Calculated properties

crystal & system & method & remark & result \\
\hline
Mn-doped InGaZnO$_{4}$ (R3m, 11.1% of Zn sites substituted, 1.4×10²¹ cm⁻³) & non-SOC calculation, crystal with distinct Ga and Zn layers, ordered array of charge-neutral dopants, undoped lattice constants from r2SCAN & HSE06 on r2SCAN geometries & not checked against measurements & calculated intrinsic band gap of the host material 2.995 eV; calculated doped-supercell band gap (filled to empty bands, sampled k-points) 1.546 eV \\
α-Ga2O3 (R-3c) with Zr on 6.25% of the Ga sites (2.6×10²¹ cm⁻³) & periodic array of neutral dopants, at the undoped r2SCAN lattice, no spin-orbit coupling & LAK on r2SCAN geometries & not checked against measurements & calculated intrinsic band gap of the host material 3.833 eV \\
In2O3 (Ia-3) with Br on 1.04% of the O sites (4.8×10²⁰ cm⁻³) & periodic array of neutral dopants, at the undoped r2SCAN lattice, no spin-orbit coupling & r²SCAN & not checked against measurements & calculated intrinsic band gap of the host material 1.647 eV \\
cubic SrTiO3 (Pm-3m) with Nb on 6.25% of the Ti sites (1.0×10²¹ cm⁻³) & periodic array of neutral dopants, at the undoped r2SCAN lattice, no spin-orbit coupling & TASK on r2SCAN geometries & not checked against measurements & calculated intrinsic band gap of the host material 2.707 eV \\